When I replacing Cl (I_Cl) in potassium hexachloromanganate(II) (K₄MnCl₆) (Im-3m) (substituted fraction x = 1/18) is calculated with HSE, the theoretical widest gap near the Fermi level is 4.088 eV, the theoretical gap between filled and empty levels is 4.088 eV, the net spin moment of the cell is 15 μB and the largest spin moment on one atom is 4.625 μB. When Mn replacing Fe (Mn_Fe) in Fe₂TlS₂ (I4/mmm) (substituted fraction x = 1/10) is calculated with r²SCAN, the substitution energy is -0.2 eV. When Se replacing Ta (Se_Ta) in B-ditantalum pentoxide (substituted fraction x = 1/12) is calculated with TASK, the theoretical widest gap near the Fermi level is 2.959 eV and the theoretical gap between filled and empty levels is 0.442 eV. Experimentally, undoped Ta2O5 (phase not stated) has a band gap of 4.0 eV. We ran HSE on the (10-10) surface of delafossite CuGaO2 (R-3m) (6.9 Å film) and found that its work function is 5.8 eV. We ran HSE on the (100) surface of YNi2Sb2 (P4/nmm) (8.7 Å film) and found that its density of states within about 0.2 eV of the Fermi level is 0.384 states/eV per atom. We ran HSE on InMnF₃(100) (Ama2) (film thickness 8.1 Å) (remark: not the ground state; doubtful: the result may have an error that comes from the set-up or the analysis) and found that its largest spin moment on one atom is 4.317 μB. We ran MS-PBEl on a (100)-oriented film of MgBiS₂Br (around 13 Å in thickness, indices relative to the ordered structure's axes, outermost Bi exchanged for La) and found that its ionization energy is 3.6 eV. We ran r²SCAN on a neutral Al vacancy (V_Al) (site 2 of 3) in Ga₂Al₄AsSb₅ (Pmm2) (24-atom simulation cell, with respect to the elemental phases) (remark: doubtful) and found that its defect formation energy is 2.7 eV. When Ca₅ZnO₆(010) (C2/m) (film thickness 5.0 Å) is calculated with rigid-ion Morse (force field), the surface energy is 1.5 J/m2. When Mn substituting for Ir in Sr4IrO6 (R-3c) (1 in 4) is calculated with r²SCAN+rVV10 (remark: doubtful: it includes the strain energy of another functional's geometry), the substitution energy is -3.6 eV. When a neutral As vacancy (V_As) (site 4 of 4) in Ga₂Al₂PAs₃ (Cm) (32-atom simulation cell, with respect to the elemental phases) is calculated with r²SCAN, the defect formation energy is 4.3 eV. When a neutral Pt vacancy (V_Pt) in Sr₂PtH₄ (I4/mmm) (35-atom simulation cell, with respect to the elemental phases) is calculated with r²SCAN+rVV10, the defect formation energy is 2.1 eV.